Computed values

* amorphous SiO₂ with 4.1 OH/nm², bis(cyclopentadienyl)ruthenium adsorbed on a full inhibitor layer of bis(dimethylamino)dimethylsilane (bound by SiMe2(NMe2)2 + H* → SiC4H12N* + C2H7N; 2.1 per nm²), less one molecule per cell,, 1.45 nm² surface unit cell, gas-phase pressure of 10 Pa: transition-state theory on optB88-vdW//r2SCAN+rVV10 (remark: not checked against measurements; one patch of a glass that a learned potential made; the reference layer relaxed to a lower form; the slab has a lower form; with estimated vibrations) log10 θ_eq of the intact molecule at 250 °C, neglecting reactions -4.0